First-principles data

Task: estimate the PET-OMat-S (machine-learned potential) result for CrNi3S4 (P-43m).
Answer: bulk modulus 62 GPa

Q: What does EAM (force field) give for Ta2Mo3 (I4/mmm)?
A: The bulk modulus is 228 GPa.

Q: What does DFT (PBEsol) give for Na2AgCl (Cmcm)?
A: The bulk modulus is 21 GPa.

Q: What does PET-MAD-S 1.6 (machine-learned potential) give for Pb3Sn2HgSe6 (C2/m)?
A: The bulk modulus is 50 GPa.

Task: estimate the DFT (PBEsol) result for tetragonal ZrOS (P4/nmm).
Answer: bulk modulus 183 GPa

Q: What does r2SCAN meta-GGA give for AuSnSb (P-43m)?
A: The bulk modulus is 76 GPa.

Task: estimate the MACE-MPA-0 (machine-learned potential) result for Ti3Co3Si2Ge (P-6).
Answer: bulk modulus 186 GPa

Q: What does MACE-MPA-0 (machine-learned potential) give for VRh2 (I4/mmm)?
A: The bulk modulus is 214 GPa.

Task: estimate the PET-OMat-S (machine-learned potential) result for Ti3NbCo4 (R-3m).
Answer: bulk modulus 168 GPa

Task: estimate the PET-OMat-S (machine-learned potential) result for FeCo3Ni4 (Immm).
Answer: bulk modulus 180 GPa

Q: What does DFT (PBEsol) give for MgLa2Li3Al4 (P-4m2)?
A: The bulk modulus is 46 GPa.

Q: What does PET-MAD-S 1.6 (machine-learned potential) give for RaAs2O6 (P-31m)?
A: The bulk modulus is 107 GPa.

Task: estimate the PET-OMat-S (machine-learned potential) result for ordered ZrSe0.75S0.25 (C2).
Answer: bulk modulus 120 GPa

Task: estimate the SevenNet-0 (machine-learned potential) result for Ba2Cu2Cd2S5 (C2/m).
Answer: bulk modulus 38 GPa

Task: estimate the DFT (PBEsol) result for Au3I2ClBr6 (C2/m).
Answer: bulk modulus 24 GPa

Task: estimate the MACE-MPA-0 (machine-learned potential) result for MgLaNi2In2 (P-3m1).
Answer: bulk modulus 64 GPa

Task: estimate the MACE-MPA-0 (machine-learned potential) result for CoZn2Ge (P63/mmc).
Answer: bulk modulus 139 GPa

Task: estimate the SevenNet-l3i5 (machine-learned potential) result for Heusler Co2MnGa (Fm-3m).
Answer: bulk modulus 180 GPa

Q: What does GFN1-xTB (tight binding) give for Bi4STe5 (Cm)?
A: The bulk modulus is 60 GPa.

Task: estimate the MACE-MPA-0 (machine-learned potential) result for BaCaAsH (P63mc) (on the lattice of BaCaPH).
Answer: bulk modulus 43 GPa

Task: estimate the Stillinger-Weber (force field) result for ordered Hg0.2Cd0.8Te (R3m).
Answer: bulk modulus 43 GPa

Task: estimate the DFT (PBEsol) result for Ba5Sr3Ca2Zn2 (I4mm) (I4mm order with 53% unlike pairs).
Answer: bulk modulus 14 GPa

Q: What does r2SCAN+D3(BJ) give for C12H8N2S4 (P-1)?
A: The bulk modulus is 16 GPa.

Task: estimate the HSE06 hybrid DFT result for CaPb2Te3 (P-3m1).
Answer: bulk modulus 41 GPa

Task: estimate the PET-OMat-S (machine-learned potential) result for Fe3CoPdIr (P3m1).
Answer: bulk modulus 168 GPa

Task: estimate the r2SCAN meta-GGA result for Sr2Ca3Ni2 (C2/m) (on the lattice of Sr2Ca3Pt2).
Answer: bulk modulus 25 GPa

Task: estimate the SevenNet-l3i5 (machine-learned potential) result for Zr3Fe2Cu (P4/mmm).
Answer: bulk modulus 131 GPa

Q: What does PET-MAD-S 1.6 (machine-learned potential) give for WAlSe4 (C2/m)?
A: The bulk modulus is 60 GPa.

Q: What does MACE-MPA-0 (machine-learned potential) give for InAl3P3As (P3m1) (on the lattice of GaAl3P3As)?
A: The bulk modulus is 103 GPa.

Task: estimate the BEEF-vdW result for WNbPt2 (Cmmm).
Answer: bulk modulus 251 GPa

Q: What does HSEsol give for Pt2ZnIn2 (P-3m1) (at 8 GPa)?
A: The bulk modulus is 184 GPa.

Task: estimate the PET-OMat-S (machine-learned potential) result for Ti4NiGaN2 (P-6m2).
Answer: bulk modulus 161 GPa